crystal; case; theory; remark; nearest-neighbour distance from Pt [angstrom]
one excess Pt atom in organosilicate low-k dielectric (SiCOH) with 1/4 of bridges as CH2; net charge +1, mean of per-cell minimum-energy sites; r2SCAN; "this method missed its lab check; the glass is a bond-switching model"; 1.92
an extra Pt atom in hydrogenated amorphous silicon carbonitride (SiCN:H) with 39% H; charge +1, mean over cells' lowest sites; r2SCAN; "this method missed its lab check; the glass is a bond-switching model"; 2.03